HSE06 hybrid DFT predicts that a (20-1)-oriented surface of BiO2 (C2/c) (top layer a half-occupied layer of Bi, then 2 O, from the bulk band edges) has a VBM depth below vacuum of 6.57 eV.
r2SCAN+rVV10 gives the (10-11) surface of Eu3As2S8 (R-3c) (ending in Eu over S, from the bulk band edges) a VBM depth below vacuum of 4.01 eV.
HSE06 hybrid DFT gives the (10-14) surface of ScAl(BO3)2 (R-3) (ending in O over O and B, from the bulk band edges) a VBM depth below vacuum of 8.70 eV.
r2SCAN meta-GGA gives a (010)-oriented surface of Ca2LaRuO6 (Pc) (top layer O, then O and CaO, from the bulk band edges) a VBM depth below vacuum of 5.55 eV.
HSE06 hybrid DFT predicts that a (100)-oriented surface of La4As2O3S6 (Iba2) (top layer AsS, then S, S and La, from the bulk band edges) has a VBM depth below vacuum of 6.99 eV.
HSE06 hybrid DFT predicts that a (100)-oriented surface of Sr7GeN6 (Pbcn) (top layer Sr, then Sr and N, from the bulk band edges) has a VBM depth below vacuum of 2.09 eV.
HSE06 hybrid DFT predicts that a (110)-oriented surface of parakeldyshite (Na2ZrSi2O7) (top layer O, then Na, from the bulk band edges) has a VBM depth below vacuum of 7.21 eV.
r2SCAN meta-GGA gives a (10-11)-oriented surface of LaIr3Si7 (R-3c) (top layer Si, then IrSi, from the bulk band edges) a VBM depth below vacuum of 4.32 eV.
r2SCAN meta-GGA gives the (100) surface of ZrV2O7 (Pa-3) (ending in O over V, from the bulk band edges) a VBM depth below vacuum of 9.17 eV.
HSE06 hybrid DFT predicts that a (010)-oriented surface of LaBN2 (P-1) (top layer N, then B, from the bulk band edges) has a VBM depth below vacuum of 5.57 eV.
r2SCAN meta-GGA gives a (011)-oriented surface of Ba3SrMo4O16 (P1) (top layer 2 O, then 2 O and Ba2Mo2, from the bulk band edges) a VBM depth below vacuum of 7.16 eV.
r2SCAN meta-GGA predicts that the (201) surface of Ca2GeB2O7 (P-421m) (ending in O over O, O and B, from the bulk band edges) has a VBM depth below vacuum of 6.79 eV.